First-principles data

HT-TiPtGe in Pnma, no. 62 by r²SCAN -> bulk modulus 186 GPa
TiSn(BO3)2 in R-3, no. 148 by r2SCAN+rVV10 -> calculated band gap 2.1 eV
SiSe in Pmma, no. 51 by DD-r2SCANH with spin-orbit coupling -> calculated band gap 0.9 eV
laurite (RuS2) by r2SCAN+rVV10 -> density 6.19 g/cm³, energy above competing phases -468 meV/atom, cohesive energy 5.02 eV/atom; vs measured: density 6.248 g/cm³ (pyrite, 298 K, X-ray diffraction), cohesive energy 4.87 eV per atom (heats of formation)